DFT results

Task: estimate the DFT (r2SCAN) result for N on O's site next to Sr on Hf's site in HfO2 (space group Pca21) (in its lowest form at each charge) (remark: the supercell may bias an open shell's anisotropy; not checked against measurements).
Answer: rate of change of formation energy with (001) in-plane biaxial tensile strain at charge 0 -236 meV/% and strain derivative of the defect formation energy under uniaxial tension along [100], charge state 0 -95 meV/%

Q: What does DFT (r2SCAN) give for Li on Ga's site next to Si on Ga's site in β-Ga2O3 (space group C2/m) (in its lowest form at each charge) (remark: the supercell may bias an open shell's anisotropy; not checked against measurements)?
A: The change in formation energy per unit tensile biaxial strain in the (001) plane for charge state +1 with the Fermi level at the valence band maximum is -4 meV/% and the dE_f/dε (uniaxial stress ∥ [100], tensile ε > 0, q = +1, E_F = E_VBM) is -21 meV/%.